Calculated properties

When Cl2Cs2ORb2 (I4/mmm) is calculated with DFT-HSE06, the calculated band gap is 2.1 eV.
We ran DFT-HSE06 on CeO6PaRa2 (C2/m) and found that its calculated band gap is 3.0 eV.
We ran DFT-PBE on Heusler compound CrRu2Si and found that its calculated band gap is 0.2 eV.
We ran DFT-r2SCAN on CoH4Sc (Cmcm) and found that its calculated band gap is 0.0 eV.